We ran r²SCAN on Y2NiPdC [P4/mmm] and found that its C-site Vzz is -2.23 ×10²¹ V/m² and its electric field gradient asymmetry η at the carbon nucleus is 0.00.

When CaY3Pt4 [Pm] is calculated with r²SCAN, the interband contribution to ε2 at 0.5 eV is 41, the interband contribution to ε2 at 0.75 eV is 34, the interband contribution to ε2 at 1 eV is 34, the interband contribution to ε2 at 1.25 eV is 27, the interband contribution to ε2 at 1.5 eV is 16 and the interband contribution to ε2 at 2 eV is 15.

We ran r2SCAN+U on K4NpO5 [P-1] and found that its potassium 3p occupation number per atom is 6.0, its barycentre of the filled part of the K 3p band referenced to the valence band edge Ev is -12.30 eV, its neptunium 6d occupation number per atom is 1.7, its barycentre of the filled part of the Np 6d band referenced to the valence band edge Ev is -2.55 eV, its neptunium 5f occupation number per atom is 3.5 and its barycentre of the filled part of the Np 5f band referenced to the valence band edge Ev is -1.07 eV.

We ran r²SCAN on Y2NiAuAl6 [P4mm] and found that its interband contribution to ε2 at 0.5 eV is 35, its interband contribution to ε2 at 0.75 eV is 53, its interband contribution to ε2 at 1 eV is 24, its interband contribution to ε2 at 1.25 eV is 23, its interband contribution to ε2 at 1.5 eV is 27 and its interband contribution to ε2 at 2 eV is 23.